First-principles data

DFT-PBEsol predicts that ZnCdO2 in P4/mmm has an atomic volume of 11.5 Å^3/atom.
MACE-MPA-0+D3(BJ) (machine-learned potential) predicts that Mo3SeS5 in Cm has a ΔH_f of -0.95 eV atom⁻¹.
PBE+D3(BJ) gives a two-dimensional crystal of InGaS2 in R3m (3 layers) (remark: doubtful) a VBM depth below vacuum of 5.34 eV.
PBE+D3(BJ) predicts that a sheet of GeP in C2/m (1 layer) (remark: doubtful: the k-mesh, or the interpolation on it, may be too coarse) has a mean distance to the closest neighbouring atom of 2.351 angstrom, a separation of the outermost nuclei along the surface normal of 4.944 angstrom, a length of lattice vector a of 3.716 angstrom and a lattice parameter b of 21.02 angstrom.
HSE03 gives Pb5S4Te(11-20) surface in R-3m (8.6 Å film) a calculated E_g (direct) of 1.746 eV.
DFT-PBEsol gives η-AuSn4(0 0 1) surface in Ccce (9.8 Å film) a work function of 4.39 eV.
DFT (LDA) predicts that the point defect Sb(Ge) (4-fold site) in GeSi2N4 in R3m (1 in 4) has a substitution energy E_sub of 3.98 eV.
MACE-MPA-0 (machine-learned potential) gives Ti4AgCu in P4/mmm a ΔH_f of -0.09 eV atom⁻¹.
PBE+D3(BJ) predicts that a two-dimensional crystal of GaS in R-3m (2 layers) has an electron affinity (EA) of 3.83 eV.
DFT-PBEsol predicts that the point defect Pb(i)[0] in MgPbZr2S6 in Pm (30-atom cell) has a largest atomic shift in the host crystal of 0.483 angstrom.
r²SCAN+D3(BJ)-ATM predicts that Cd5MgS5Se(10-10) surface in P31m (6.2 Å film) has an electron affinity (EA) of 3.73 eV.
DFT-r2SCAN gives CsPbIBr2 in P4/mmm an electron effective mass m* of 0.19 m_e.
MACE-MPA-0 (machine-learned potential) predicts that Sn4SiGe3O16 in Immm has an atomic volume of 10.9 Å^3/atom.
MACE-MPA-0 (machine-learned potential) predicts that LaAuGe(11-20) surface in P63mc (6.7 Å film) has a γ_surf of 1.05 J m-2.
DFT-PBEsol gives the (100) surface of NbTa in Cmmm (9.8 Å film) a mean distance to the closest neighbouring atom of 2.757 angstrom, a slab thickness d between the centres of the outermost atoms of 7.889 angstrom and a minimum nearest-neighbour distance of 2.711 angstrom.
DFT-PBEsol gives CdHgZn3S5(11-20) surface in R3m (5.9 Å film) a γ_surf of 0.40 J m-2.